| Compound | System | Method | Remark | Result |
|---|---|---|---|---|
| •Ge(Ge)_3 with added OH near the interface between GeO2 and Ge(001) | 0.8 Å into the Ge from interface 1 | DFT (r2SCAN) | one site in one model; the site was built around H, so may be tight; a lower structure may be missing; not checked against measurements | energy released on binding a free OH radical (positive if bound), charge 0 throughout 3.53 eV; OH removal energy to a free OH radical with EF at the germanium valence-band maximum 3.39 eV; Eb (>0 bound, free OH radical reference) at midgap EF of Ge 3.26 eV; energy to remove the bound OH as a free radical, with EF at the CBM of Ge 3.12 eV |
| Si_2O≡Si• dangling bond with added OH, near the HfSiO4/Si(001) interface | 0.6 Å into the Si from interface 2, the lower (001) face of Si against HfSiO4 | DFT (r2SCAN) | one site in one model; the site was built around H, so may be tight; a lower structure may be missing; not checked against measurements | energy released on binding a free OH radical (positive if bound), charge 0 throughout 4.94 eV; OH removal energy to a free OH radical with EF at the silicon valence-band maximum 4.85 eV; Eb (>0 bound, free OH radical reference) at midgap EF of Si 4.94 eV; energy to remove the bound OH as a free radical, with EF at the CBM of Si 4.94 eV |
| a Si dangling bond (backed by three C) with added OH near the interface of SiO2 on the polar faces of 4H-SiC (model 2) | 0.8 Å into the 4H-SiC from interface 1, the Si face, (0001), of 4H-SiC against SiO2 | HISS | one site in one model; the site was built around H, so may be tight; a lower structure may be missing; its depth differs with its charge; not checked against measurements | energy released on binding a free OH radical (positive if bound), charge 0 throughout 4.89 eV; binding energy (positive if bound) relative to a free OH radical (Fermi level at the VBM of 4H-SiC) 2.82 eV; binding energy (positive if bound) relative to a free OH radical (Fermi level at mid-gap of 4H-SiC) 4.66 eV; binding energy (positive if bound) relative to a free OH radical (Fermi level at the CBM of 4H-SiC) 4.65 eV |